At the r2SCAN+rVV10 level, the band of the antisymmetric C-H stretch of CH3 bonded to N (the lower in wavenumber of 2 such; one mode per cell) at the reacting site after the step N-H* + SiMe2(NMe2)2 → N-SiMe(NMe2)2* + CH4 on β-Si3N4(0001) with 6.0 NH2 and 6.0 NH per nm² (1.5 nm² cell) (remark: such values missed their lab check in r2SCAN+rVV10; the product may have lower forms) shows a harmonic normal-mode frequency of 2992 1/cm, a fundamental frequency in the Morse oscillator model of 2854 1/cm and a harmonic frequency with H replaced by D of 2212 1/cm. At the ωB97M-V//r2SCAN+rVV10 with a CCSD(T) cluster correction level, the reaction H* + H* → H2(g) (recombinative desorption; both atoms leave one Ge atom) with both atoms from the first of two neighbouring top atoms that aren't dimerised (GeH-H and GeH-H) on H-passivated Si(001)-(2×1) (surface supercell of 2.36 nm²) (remark: r2SCAN+rVV10 missed its lab check on barriers) shows a forward reaction barrier, Ea,fwd of 1.80 eV and a reverse reaction barrier relative to the adsorbed product state of 0.46 eV. According to rev-vdW-DF2, the band of the rock of CH3 bonded to C (mixed with the wag of CH2 bonded to C and Si; one mode per cell) at the reacting site after the step O-H* + Si(nPr)(OMe)3 → O-Si(nPr)(OMe)2* + MeOH on alpha-cristobalite SiO2 (101) surface carrying 4.9 × 10¹⁴ single silanols/cm² (simulation cell of 1.6 nm²) (remark: not checked against measurements; the product may have lower forms) has an IR intensity per cell from the dynamic dipole normal to the surface of 0.6 km/mol. According to ωB97X-D3(BJ), the reactant complex (RC) for the ligand-exchange reaction Zn(CH3)2 + SiH3N(CH3)2 → Zn(N(CH3)2)(CH3) + SiH3CH3 in the gas phase (singlet state) has a Si–C distance (bond formed in the reaction) of 3.41 Å and a Si-C Mayer bond order (bond formed by the reaction) of 0.03. According to DFT (PBEsol), Ce on Mg's site in MgO (Fm-3m) (charge +2) has a shortest Ce–O distance around Ce (×6) of 2.18 Å and a Ce–O stretching force constant for the 6 nearest O neighbors of 8.5 eV/Å². According to ωB97M-V//ωB97X-D3(BJ), the gas-phase dissociation TaCl5(NHMe2)⁻ → TaCl5⁻ + HNMe2 (remark: not checked against measurements) has a D(0 K) of 1.07 eV. At the DFT (PBEsol) level, Re at the Σ5 (310)[001] symmetric tilt grain boundary in bcc Mo (one solute atom per 0.78 nm²) (remark: only its sign in r2SCAN was checked against measurements) shows a free-surface minus interface segregation energy per solute atom (Rice-Wang, negative = embrittling), with the solute at its as-cleaved surface site of 0.21 eV. According to ωB97M-V/SMD//B3LYP-D4, hydrolysis of the Si–O bond in the SiO2 cluster model Si(OSiH3)2F-OSiH3 by H2O in aqueous solution (associative pathway in pure water, 3 extra explicit H2O) (remark: this method missed its lab check) has a free energy of the pre-reaction complex with respect to the isolated reactants at 25 °C of 20.8 kJ/mol, a Gibbs free energy change at 25 °C from the separated reactants to transition state 1 (Si-O bond-forming step) of 45.3 kJ/mol, a Gibbs free energy of the first intermediate (adduct) relative to the separated reactants at 25 °C of 36.9 kJ/mol, a ΔG(TS2, 2 H transfers) vs. separated reactants at 25 °C of 63.9 kJ/mol, a free energy of intermediate 2 (an adduct) with respect to the isolated reactants at 25 °C of 60.5 kJ/mol and a Gibbs energy ΔG at 25 °C of the third intermediate (an adduct) referenced to infinitely separated reactants of 51.3 kJ/mol. At the RPBE//rev-vdW-DF2 level, CH2N adsorbate on Mo5Si3(110), Si-terminated (remark: the same calculation in rev-vdW-DF2 missed its lab check) shows a formation energy referenced to gas-phase CH4, NH3 and H2 of 1.47 eV. At the ωB97M-V/SMD//B3LYP-D4 level, Ti-N scission by H2PO4⁻ at an oxidized Ti nitride surface (aqueous, cluster model Ti(OH)3-NHTi(OH)3) (3 added explicit waters, c(etchant) = 1 mol/L, via initial addition of the new group to the metal) (remark: this method missed its lab check; includes the metal's uptake of water; the metal may hold too few waters; forms with a further bridge, which can be much lower, were left out) shows an electronic energy of the pre-reaction complex with respect to the separated reactants of -74.4 kJ/mol, an electronic energy of the first transition state (Ti-O bond formation) relative to the separated reactants of -70.0 kJ/mol, a reaction intermediate electronic energy (bond not yet cleaved, incoming non-water group coordinated to the metal, zero at infinitely separated reactants) of -131.8 kJ/mol, an electronic energy of TS2 (Ti-N bond cleavage) relative to the separated reactants of -80.5 kJ/mol and an electronic energy of the product complex relative to the isolated reactants of -142.3 kJ/mol. According to optB88-vdW//r2SCAN+rVV10, the reaction Ru(chd)(CO)3 → Ru(chd)(CO)2* + CO* (Ru(chd)(CO)3 = tricarbonyl(1,3-cyclohexadiene)ruthenium) at a full inhibitor layer of pyridine (bound by pyridine → pyridine*; 2.5 per nm²), less one molecule per cell, on clean (0001) surface of ruthenium (supercell area of 1.57 nm²) (remark: not checked against measurements; other bonds change too) has a reaction energy with the products still adsorbed, referenced to the separated reactants of -3.78 eV. At the B2GP-PLYP-D3(BJ)//ωB97X-D3(BJ) level, gaseous TiH3Cl (name: chlorotrihydridotitanium) (remark: not checked against measurements) shows a vertical ionization energy of 11.43 eV, an AIE (cation rearranges) of 7.75 eV, a vertical electron affinity of 1.48 eV, an adiabatic electron affinity EA_ad of 1.91 eV and a vertical electron detachment energy of the anion of 2.18 eV. At the PBEsol on r2SCAN+rVV10 geometries level, an unsupported (001) nanosheet comprising 4 cationic layers of m-HfO2 (P21/c) (2 H2O adsorbed on each surface per 26 Å² cell) (remark: not checked against measurements) shows a relative energy (references: bulk monoclinic P21/c and free H2O, 0 K) of -58.0 meV per cation. At the DFT (r2SCAN) level, Ru on Ge's site in GeSi3 (P-4m2) (an ordered alloy) shows a shortest Ru–Si separation, defect charge 0 of 2.31 Å and a displacement of Ru from the lattice site in charge state 0 of 0.03 Å. According to PBE0-D3(BJ), the gas-phase reaction YCl3(NCMe) → YCl3 + MeCN (NCMe: acetonitrile) (remark: not checked against measurements) has an enthalpy of bond dissociation at 298 K of 126.5 kJ/mol and a reaction entropy at a temperature of 298 K and a pressure of 1 bar of 121 J/(mol K). At the DFT (r2SCAN) level, a Zn atom (bonded to 4 O; to 5 O without the defect; 2.54 Å from the defect) at interstitial H (charge -1; as a hydroxyl; nearest metals Ga at 2.3 Å, Zn at 2.5 Å, Zn at 2.6 Å, In at 3.0 Å and Zn at 3.1 Å) in amorphous InGaZnO4 (cooled at 3 K/ps) (remark: not checked against measurements; a learned potential made the glass; it may ionize in a larger cell; metals trap two of the electrons, and in HSE06 such forms are almost never as stable as charge +1; without the cell's charged background, about 0.2 eV higher per unit of positive charge; with the core hole its sign may differ) shows an initial-state chemical shift of the Zn 1s binding energy from its mean in the defect-free film of 0.17 eV and an initial-state ΔBE(Zn 1s) vs. the same atom without the defect of 0.58 eV. According to HSE06 on r2SCAN+rVV10 geometries, a freestanding Hf0.5Zr0.5O2 membrane with (101) faces and 8 cation layers, derived from the polar oIII polymorph (Pca2_1) (polar direction c, Hf/Zr/Hf/Zr plane sequence, per 37 Å² cell the positive face gains 1 F⁻ and the negative face an equal number of H⁺) (remark: not checked against measurements) has a surface energy per unit area (mean of both faces, relative to the crystal and free HF at 0 K) of 1.08 J/m², a relative energy (references: bulk monoclinic P21/c and free HF, 0 K) of 378.0 meV per cation, a parent-crystal ΔE vs. bulk monoclinic (P21/c) of 66.5 meV per cation and a ΔE_rxn per pair of charges added to the faces (clean-slab reference, HF consumed, exothermic if negative) of -3.266 eV. At the r2SCAN+SOC + Boltzmann transport with a constant mean free path level, tetragonal Ti2Rh intermetallic (I4/mmm, tetragonal) (r²SCAN geometry) (remark: the same calculation in r2SCAN missed its lab check) shows an ordinary Hall effect (OHE) coefficient in a weak a-axis magnetic field at 295 K (negative for electrons) of -0.861 ×10⁻¹⁰ m³/C, an initial slope dρ_H/dB of the ordinary Hall resistivity at 295 K for B ∥ c (negative if electron-like) of 4.04 ×10⁻¹⁰ m³/C and an ordinary Hall coefficient R0 in the weak-field limit at 295 K, averaged over directions (negative for electron-like carriers) of 0.774 ×10⁻¹⁰ m³/C. According to CCSD(T)//ωB97X-D3(BJ), the gas-phase EI fragmentation pathway Zn(SH)2 + e⁻ → [Zn(SH)]⁺ + SH + 2e⁻ (remark: not checked against measurements) has a thermochemical reaction threshold ΔE(0 K) of 11.77 eV. According to DFT (PBEsol), a stack of monoclinic HfO2(010) between TiN(001) electrodes with 7.5 more O per nm² (interface #2) (remark: one small model of the interface; the same calculation in HSE06 failed its lab check) has an electron barrier height ΦB,n at the electrode/oxide interface of 1.68 eV. According to r2SCAN+rVV10, a free-standing (112) film of 8 cation layers cut from tetragonal (P42/nmc) ZrO2 (indexed on a 3.6 × 3.6 × 5.2 Å cell, with 4 H2O taken up on each face per 37 Å² cell) (remark: not checked against measurements; it may have no barrier to the lower form; sensitive to the arrangement of H; only metastable; the k-mesh can miss a band edge) has an Eea relative to the bulk conduction-band edge (mean of both sides) of 1.77 eV. At the harmonic transition-state theory on rev-vdW-DF2 level, the reaction HiPr-amd* → iPr-amd* + H* on Al/Co-terminated CoAl(110) (HiPr-amd: N,N'-diisopropylacetamidine, iPr-amd: N,N'-diisopropylacetamidinate) (remark: this method missed its lab check on barriers; the program warned about an electronic state) shows a log10 of the forward rate constant in s⁻¹ at 200 °C of 7.6, a log10 of the forward rate constant in s⁻¹ at 300 °C of 8.6 and a log10 of the forward rate constant in s⁻¹ at 400 °C of 9.3. According to r2SCAN+rVV10, lone Na atom on a substrate-free h-BN monolayer having a divacancy (adatom at its binding site) has a Bader effective charge of Na, positive for electron loss of 0.89 e, a site-projected moment of Na (Hirshfeld scheme) of 0.01 Bohr magnetons, a total spin moment M_tot of 1 Bohr magnetons and a shortest Na-N distance of 2.26 Å. At the optB88-vdW//rev-vdW-DF2 level, the reaction SiHOH* → OH* + SiH* on Ru/Si-terminated CsCl-type RuSi(110) (remark: not checked against measurements) shows a surface reaction energy ΔE, each adsorbate in its own cell of 0.65 eV. At the B2GP-PLYP-D3(BJ)//ωB97X-D3(BJ) level, the gas-phase dissociative electron attachment e⁻ + GaClBr2 → GaBr2⁻ + Cl (remark: not checked against measurements) shows a thermochemical reaction threshold ΔE(0 K) of 0.94 eV. According to DFT (r2SCAN), antisite Si on the Pd sublattice (Si_Pd) in hexagonal dipalladium silicide (Pd2Si) (P-62m, hexagonal) (Pd(3g) site) (remark: the crystal distorts easily, so it may depend on the cell; may depend on the cell's size) has a relaxation volume in a 180-site supercell of 3.7 Å^3, a distance from the point-defect atom to the closest palladium atom of 2.59 Å, an off-center displacement of the Si defect atom of 0.14 Å and a net atomic charge of the Si defect atom from Bader analysis of 0.52 e. At the optB88-vdW//rev-vdW-DF2 level, AlH(CH3) adsorbed on the Al-terminated (001) face of θ-CuAl2 after copper preadsorption to 21.9 atoms per nm² (A = 1.46 nm²) (remark: the same calculation in rev-vdW-DF2 missed its lab check on clean surfaces; the surface itself rearranges; a bond is so stretched that an adsorbate may be little more than its pieces; the layer rearranges into a lower form than its reference; an adsorbed state may be short-lived; the layer has a lower arrangement that the search missed; the layer is metastable) shows a formation energy referenced to solid aluminum and CH4 gas of -1.07 eV and a change in adsorption energy relative to the clean surface (positive = weaker binding) of -0.85 eV. According to LAK on r2SCAN geometries, an O atom (bonded to 1 In, 1 Ga and 1 Zn; 2.45 Å from the defect) at interstitial H (charge -1; as H on metal; nearest metals Zn at 1.6 Å, Ga at 1.8 Å, In at 3.0 Å, In at 3.2 Å and Zn at 3.3 Å) in amorphous In-Ga-Zn oxide (In:Ga:Zn = 2:1:1) (remark: such values missed their lab check; a learned potential made the glass; usually not the lowest form at this charge) has a C_Q (e²qQ/h) of ¹⁷O of 4.82 MHz. According to DFT (r2SCAN), W migration by the vacancy mechanism in Nb4N3 (I4/mmm) (on Nb's site, paired with a vacancy of Nb) has a q_Bader(W) at the transition state of 0.83 e, a m_W at the TS of 0.59 Bohr magnetons, a relaxation volume at the saddle point of -2.8 Å^3, a nearest tungsten-nitrogen distance at the transition state of 2.02 Å and a nearest tungsten-niobium distance at the transition state of 2.53 Å. At the transition-state theory with Eckart tunneling on ωB97M-V//ωB97X-D3(BJ) level, the gas-phase ligand exchange Ir(acac)(cod) + SiH2Cl2 → Ir(cod)Cl + SiH2ClOC(CH3)(CHC(CH3)(O)) (acac: acetylacetonate, cod: 1,5-cyclooctadiene) (remark: not checked against measurements) shows a log10(k∞/cm³ molecule⁻¹ s⁻¹) at 100 °C of -24.3, a log10(k∞/cm³ molecule⁻¹ s⁻¹) at 200 °C of -22.5, a log10(k∞/cm³ molecule⁻¹ s⁻¹) at 300 °C of -21.3 and a log10(k∞/cm³ molecule⁻¹ s⁻¹) at 400 °C of -20.5. At the PBE0-D3(BJ)//ωB97X-D3(BJ) level, the gas-phase dissociation Cu(acac)(C2H4) → Cu(acac) + C2H4 (acac: acetylacetonato) (remark: not checked against measurements) shows a D_0 of 1.66 eV. At the PBE0-D3(BJ)//ωB97X-D3(BJ) level, the dissociation of gaseous Sb(CF3) into Sb and CF3 (remark: not checked against measurements) shows a D_0 of 1.99 eV.